Calculated properties

HSE06 predicts that V_O defect in the interface region of Si₄O₅N₂ on Si(001) (1.9 Å into the amorphous Si4O5N2 from interface 1, total charge +1, reaction: Si-H-Si → Si-Si + H on a nearby anion) (remark: one path at one site in one model; not checked against measurements) has a forward reaction barrier of 1.89 eV, an Ea,rev of 2.46 eV and an energy difference between final and initial states, E_f − Ei of -0.57 eV.
rev-vdW-DF2 predicts that CH₃CH(CH₃)NCHCNC(CH₃)CH₃ on Ni(111) (remark: this method missed its lab check) has a formation energy relative to CH₄(g), NH₃(g) and H₂(g) of 6.32 eV.
r2SCAN+rVV10 predicts that the etch step (*O)3Si(OH) + H2O(g) → (*O)2Si(OH)2 + *OH (H2O breaking the Si-O back bond) on amorphous SiO₂ surface with OSiMe3 and OH coverages of 2.1 and 2.1 nm⁻², respectively (initial d(Si-O) = 1.60, 1.61, 1.62, 1.65 Å at the reacting Si, 1.65 Å bond broken, cell area 1.45 nm²) (remark: one patch of a glass that a learned potential made; one site of one small amorphous model) has a zero-point energy correction to the barrier relative to the adsorbed reactant of -0.05 eV, a change in zero-point energy from the separated reactants to the transition state of 0.04 eV, a zero-point energy term in the adsorption energy of the pre-reaction complex of 0.09 eV and a zero-point vibrational energy (ZPVE) contribution to the reaction energy from isolated reactants to product of 0.09 eV.
ωB97M-V/SMD//B3LYP-D4 predicts that the aqueous cleavage of the Si-O bond of Si(OSiH3)3-OH (a cluster model of SiO2) by H2O2 (keeping its O-O bond) (3 further explicit waters, etchant at 1 mol/L, associative path) (remark: this method missed its lab check; the change with temperature is unreliable) has an effective activation Gibbs energy at 80 °C (maximum rise above the lowest preceding minimum, reactants included) of 100.1 kJ mol⁻¹ and a log10 of the reaction rate per bond in 1/s from the Eyring equation at 80 °C with 1 M etchant of -1.9.
HSE06 gives a copper dopant on a titanium site in rhombohedral barium titanium oxide in R3m, rhombohedral (remark: this method missed its lab check on levels) a PL band width W(300 K) for hole capture by the -3 state of 0.67 eV.
a collision-limit estimate on ωB97M-V//PBE0-D3(BJ) with Lindemann falloff predicts that the gas-phase reaction CH3CCN(CH3)CH3 → CH3CCNCH3 + CH3 (remark: not checked against measurements) has a log10 of the upper-bound first-order rate constant (s⁻¹) at 300 °C under 100 Pa of N₂ of -5.8.
r2SCAN+rVV10 predicts that 5L MoS₂ (AbA/BaB/AbA/BaB/AbA stacking) (stacking listed bottom to top, anions in uppercase) has a vertical distance between the adjacent surface atomic planes of layers 1 and 2, counted from the bottom of 3.115 angstrom, a vertical distance between the adjacent surface atomic planes of layers 2 and 3, counted from the bottom of 3.107 angstrom, a vertical distance between the adjacent surface atomic planes of layers 3 and 4, counted from the bottom of 3.107 angstrom and a vertical distance between the adjacent surface atomic planes of layers 4 and 5, counted from the bottom of 3.115 angstrom.
PBE0-D3(BJ)//ωB97X-D3(BJ) gives the gas-phase dissociative ionization e⁻ + RhCp(CO)2 → Rh(CO)2⁺ + Cp + 2 e⁻ (remark: not checked against measurements; a ground state's spin is unsure) an Eth (thermochemical, 0 K) of 11.55 eV.
RPBE//rev-vdW-DF2 predicts that the surface reaction Al(C₂H₅)Cl_ads → AlCl_ads + C₂H₅_ads at the Al/Rh-terminated (110) surface of RhAl (remark: this method puts whole depositions too far uphill) has a ΔE of reaction with adsorbates at infinite separation of 0.12 eV.
optB88-vdW//rev-vdW-DF2 gives loss of a C atom from CH₂CC* to the Ru(0001) surface, leaving CH₂C* + C* (remark: not checked against measurements) a ΔE of reaction with adsorbates at infinite separation of -0.57 eV.
r2SCAN+rVV10 gives the reaction [C2H3O2]* + MoCl5 → Cl* + [C2H3O2]MoCl4* at a full inhibitor layer of acetic acid (bound by AcOH → C2H3O2* + ½ H2; 7.2 per nm²), less one molecule per cell, on Pt(111) (clean surface) (lateral cell area: 1.67 nm²) (remark: not checked against measurements; a product has no bond to the surface, and might desorb) a reaction energy from the separated reactants to the adsorbed products of -1.69 eV.
r2SCAN on PBEsol geometries gives O atoms randomly occupying interstitial sites in cobalt monoaluminide in Pm3̄m, cubic (c = 2.8/100 per lattice site) (remark: the interstitials may not be on their most stable site) an electronic density of states at the Fermi energy, N(EF) of 0.35 states/(eV atom).
transition-state theory on optB88-vdW//r2SCAN+rVV10 gives (cyclopentadienyl)tris(dimethylamido)hafnium adsorbed on a full inhibitor layer of trichloro(propyl)silane (bound by Si(nPr)Cl3 → SiC3H7* + 3 Cl*; 1.3 per nm²), less one molecule per cell, on bare W(110) (1.48 nm² cell) (remark: not checked against measurements; the inhibitors move aside, over an unknown barrier; with estimated vibrations) an activation energy of non-dissociative desorption at 250 °C (Arrhenius) of 2.79 eV, a log10 k_des (k_des in s⁻¹) for desorption of the intact molecule at 150 °C of -9.3, a log10 k_des (k_des in s⁻¹) for desorption of the intact molecule at 250 °C of -2.9 and a log10 k_des (k_des in s⁻¹) for desorption of the intact molecule at 350 °C of 1.4.
PBE0-D3(BJ)/SMD//B3LYP-D4 predicts that the aqueous cleavage of the Si-C bond of Si(OH)3-CH2Cl (a cluster model of a low-k film, as made or after a plasma) by HF2⁻ (3 further explicit waters, etchant at 1 mol/L, associative path) (remark: this method missed its lab check; the change with temperature is unreliable) has a log10 of the reaction rate per bond in 1/s from the Eyring equation at 80 °C with 1 M etchant of -7.9.
harmonic transition-state theory on optB88-vdW//rev-vdW-DF2 predicts that the decomposition step of surface-bound cyclic CH₂CH₂CH₂CHCH to cyclic CH₂CH₂CHCHCH plus adsorbed H on Mo(111) (remark: the same calculation in rev-vdW-DF2 missed its lab check on barriers) has a log10 of the forward rate constant in s⁻¹ at 200 °C of 10.6, a log10 of the forward rate constant in s⁻¹ at 300 °C of 11.0, a log10 of the forward rate constant in s⁻¹ at 400 °C of 11.3, a 300 °C reverse rate constant per site at unit coverages, log10(k/s⁻¹) of 7.8 and a log10 γ at 300 °C, γ = reaction probability per gas-surface collision of 0.0.
RPBE//rev-vdW-DF2 predicts that the reaction Pt(CH3)3(Cp)* → Pt(CH2)(CH3)2(Cp)* + H* on Si-terminated PtSi(011) (axes b < a < c) (remark: this method puts whole depositions too far uphill) has a ΔE of reaction with adsorbates at infinite separation of -1.51 eV.
HSE06 on r2SCAN geometries gives an O atom (bonded to 3 In and 1 Zn at 1.98 to 2.17 Å) in amorphous In-Ga-Zn-O (In:Ga:Zn = 3:1:2) (defect-free, melt-quenched sample 5) (remark: such values missed their lab check; a learned potential made the glass) an oxygen-17 quadrupolar coupling C_Q of 1.14 MHz.
r2SCAN gives tetratin triphosphide in R3̄m, rhombohedral (crystal structure from r2SCAN) a G/A (ballistic) across (0001) of 0.268 ×10¹⁵ S/m², a G/A (ballistic) across (101̄0) of 0.403 ×10¹⁵ S/m², a G/A (ballistic) across (112̄0) of 0.417 ×10¹⁵ S/m² and a G/A (ballistic) across (101̄1) of 0.401 ×10¹⁵ S/m².
PBEsol gives interstitial C in monoclinic HfO2 in P21/c (in the lowest form on its migration path) (remark: a rival form or path lies close; not checked against measurements) a relaxation volume (charge state +4, electron reservoir at the VBM) of 14.4 Å3 and a relaxation volume (charge state +4, electron reservoir at the CBM) of 20.4 Å3.
PBEsol predicts that Ga-substituted rutile TiO₂ (8-f.u. supercell, 2 Ga_Ti, 1 oxygen vacancy) (lowest-energy configuration found, (001) film under -2% biaxial strain, space group P1, ideal rutile axes with a ≤ b, single domain, constant strain, 0 K) (remark: the same calculation in r2SCAN+rVV10 missed its lab check; functionals disagree on whether it's polar; the cell is polar, so this may be a frozen ferroelectric's response; undoped rutile TiO2 comes out much too soft) has an average static dielectric constant of 85.6, an out-of-plane static dielectric constant of 58.5, a static εr (E ∥ a) of 86.5, a static permittivity in the b direction of 112 and a static dielectric constant along c of 58.5.
PBEsol gives polar orthorhombic (Pca21) HfO2 with La on 6.25% of the cation sites and compensating vacancies on 1.56% of the O sites ((111) film at +2% biaxial strain, one quasi-random Hf30La2O63 cell) (remark: not checked against measurements) a theoretical Eg (counting any defect levels) of 3.55 eV.
LDA predicts that (Al, Ta) co-doped rutile TiO₂ with 4 Al and 4 Ta on Ti sites in 8 formula units (lowest-energy config. found, stress = 0, SG P4̄21m, ideal rutile axes a ≤ b) (remark: not checked against measurements) has a lattice parameter a of 4.540 angstrom, a b lattice parameter of 4.540 angstrom, a unit-cell dimension c of 2.943 angstrom and a formula unit volume Vfu of 30.33 Å3.
ωB97M-V//r2SCAN+rVV10 predicts that the reaction O-H* + AlCl3 → O-AlCl2* + HCl (first ligand exchange) on Ge(100)-(2×1), with one OH and one H on each dimer, and every OH on the same side of the row (1.28 nm² cell) (remark: r2SCAN+rVV10 missed its lab check on barriers) has a barrier height referenced to the adsorbed state of 1.01 eV, a transition-state energy relative to the separated reactants of -1.42 eV, an activation energy of the reverse reaction starting from an intermediate of 0.18 eV and an overall barrier height, largest energy difference between any state and a later, higher one, counting desorption of 1.12 eV.
B3LYP-D4/C-PCM with no outer waters predicts that [MoF(OH)₃(H₂O)₂] (solvent: water) (distorted octahedral, triplet) has a Mo–F bond length of 1.982 angstrom, a shortest Mo–O(hydroxide) distance of 1.920 angstrom, a longest Mo–OH bond length of 1.959 angstrom, a shortest Mo–OH2 bond length of 2.201 angstrom and a largest Mo–Ow bond distance of 2.319 angstrom.